Computed values

1. Mo, (110) film, about 9 Å thick, with Ta for the outermost Mo: PBE computed energy gap 0.0 eV
2. Ga2AlAs2Sb [Imm2], (100)-oriented surface, 8.4 Å thick film: PBEsol (remark: doubtful: it includes the strain energy of another functional's geometry) γ_surf 0.6 J m-2
3. CsAlBr4 [Pnma], neutral native bromine interstitial, periodic cell with 24 atoms: HSE06 computed widest gap in the density of states around E_F 2.903 eV, computed occupied-unoccupied gap 1.886 eV, total spin magnetic moment of the cell 1 μB, highest spin moment of any atom 0.495 μB
4. TiGeSi [C2/c]: PET-OMAD-S (machine-learned potential) V/N 15 Å³ per atom
5. HfTi5C3N3 [Pm], neutral N-on-C antisite (site 2 of 3), 24-atom cell, from the pure elements: PET-OMAD-S (machine-learned potential) E_form -2.1 eV
6. Sc2Ga3AlN6 [Cm]: PBEsol electron effective mass m* 0.24 m₀
7. PbCdSeTe [R3m], (11-20)-oriented surface, 8.5 Å thick film: PET-OMat-S (machine-learned potential) γ_surf 0.1 J m-2
8. ZnTe [I-4m2], +1.6% biaxial strain in the (001) plane: PBEsol lattice constant a 4.360 Å, length of lattice vector c 5.926 Å
9. MgO [I4/mmm], -1.2% biaxial strain in the (001) plane: PBE lattice constant a 2.967 Å, length of lattice vector c 4.282 Å
10. ordered Ta0.5Nb0.5C [P-6m2], neutral carbon-site vacancy (next to 2 Nb and 3 Ta), periodic cell with 32 atoms: LDA density of states within about 0.4 eV of the Fermi energy 0.406 states/eV per atom
11. BaSrGe2O6 [P4/mmm], neutral germanium-site vacancy, 40-atom supercell, referenced to the pure elements: PBE (remark: doubtful: it includes the strain energy of another functional's geometry) E_form 7.3 eV
12. Ru2Al3 [I4/mmm]: r2SCAN+D3(BJ) density of states within about 0.4 eV of the Fermi energy 0.275 states/eV per atom
13. ordered FeSi0.75Ge0.25 [R3], neutral antisite silicon on the iron sublattice (next to 6 Fe, 1 Ge and 6 Si), 32-atom supercell, referenced to the pure elements: MACE-MPA-0+D3(BJ) (machine-learned potential) E_form 1.1 eV
14. InCu2Sb [P-6m2], (11-20) surface, 6.3 Å film: r2SCAN+rVV10 work function Φ 4.7 eV
15. MoPt2-type VPt2, (001)-oriented surface, 16.8 Å thick film: PBE density of states within about 0.2 eV of the Fermi energy 1.058 states/eV per atom
16. Th2CeO6 [Immm], (001)-oriented surface, 11.7 Å thick film: r²SCAN γ_surf 1.4 J m-2